formula; symmetry; case; functional; remark; surface energy per unit area [J/m²]
inverse perovskite Ba3GeO (100); Pnma; 11.3 Å film; SOGGA; doubtful: it includes the strain energy of another functional's geometry; 0.48